Calculated properties

Fe₃Se₂S (space group Pmmn); DFT-r2SCAN; E_form -0.5 eV/atom
LaGa3O6 (space group P21/c); DFT-r2SCAN; E_form -2.5 eV/atom
W2MoO7 (space group P21/c); r²SCAN+U+rVV10; E_form -2.1 eV/atom
NiTi₂Te₅ (space group P2₁/m); r²SCAN+rVV10; E_form -0.6 eV/atom
ScRh₃O₆ (space group Pc); DFT-r2SCAN; E_form -1.6 eV/atom
HfGaC (space group P4/nmm); DFT-r2SCAN; E_form -0.4 eV/atom
Ag₃As₂ (space group C2/m); r²SCAN+rVV10; E_form 0.1 eV/atom
CrVTe₄ (space group Pnma); r²SCAN+rVV10; E_form -0.4 eV/atom
MnPd₇ (space group Fm3̄m); DFT-r2SCAN; E_form -0.2 eV/atom
Ni₄Bi₂S (space group P1̄); r²SCAN+rVV10; E_form -0.1 eV/atom
CaMo3P (space group R-3m); DFT-r2SCAN; E_form -0.4 eV/atom
Nb₃N (space group Cmcm); DFT-r2SCAN; E_form -0.4 eV/atom